Within r2SCAN, K2Cu2NpS4 (C2/m, #12) is found to have a cell volume per atom of 22.3 Å3/atom.